First-principles data

crystal; space group; case; theory; result
trigonal Ca₉Sn₃O₂; P-3m1, trigonal; -; G0W0@HSE06 with spin-orbit coupling; "E_inv (G0W0, negative for inverted bands) 0.87 eV; G₀W₀ margin of the topological class 0.87 eV"
tetragonal FeGa₂Al; P4₂/m, tetragonal; -; DFT (r2SCAN); magnetization M 0.00 μ_B/atom
tetragonal CdZnTe₂; P-4m2, tetragonal; -; diffusion Monte Carlo on cohesion (with LDA's fixed nodes); DMC cohesive energy 2.40 eV per atom
Sr4ScO5; I4/m; -; DFT (r2SCAN); volume per atom 18.3 Å³ per atom
HfNb3S2; Pmma; -; DFT (r2SCAN); bulk modulus B 71 GPa
tetragonal NiTh₄N₄; P4/nmm, tetragonal; (110) slab, NSP calculation; DFT (r2SCAN); work function φ 1.98 eV
monoclinic La₂NbAg; P2₁/c, monoclinic; -; DFT (r2SCAN); formation energy from the elements -0.09 eV per atom
tetragonal Sr₂ScO₃Cl; P4/nmm, tetragonal; -; r2SCAN+rVV10; formation energy from the elements -3.40 eV per atom
Bi4Te5; C2/m; -; r2SCAN+rVV10; volume per atom 34.9 Å³ per atom
cubic Fe₂Ru₃RhSn₂; Pn-3m, cubic; -; DFT (r2SCAN); "maximum local moment m_max 3.40 Bohr magnetons; magnetic polarization J 0.90 T; absolute DOS spin polarization at EF 53 %; ferromagnetic stabilization energy relative to the lowest competing magnetic order 199 meV per magnetic atom"
cubic MgMn₂Al; Fm-3m, cubic; -; DFT (r2SCAN); "E(lowest collinear) − E(spin spiral) 0.0 meV per magnetic atom; spin-spiral rotation angle per unit length 0 ° per nm; angle away from parallel or antiparallel alignment for the spiral's nearest rotating spins 0.00 deg; fraction of the spin-twist energy cost canceled by competing exchange interactions 50 %"
orthorhombic BaGe₂O₄; Pna2₁, orthorhombic; -; DFT (r2SCAN); theoretical E_gap 4.16 eV
Y3ScP4; Pm-3m; -; DFT (r2SCAN); magnetization M 0.00 μ_B/atom
Mo2Te3; P-1; -; r2SCAN+rVV10; formation energy from the elements -0.26 eV per atom
orthorhombic SrSi₆; Cmcm, orthorhombic; -; DFT (r2SCAN); theoretical E_gap 0.00 eV
monoclinic Cu₂Hf₂O₅; C2/c, monoclinic; -; DFT (r2SCAN); formation energy from the elements -2.64 eV per atom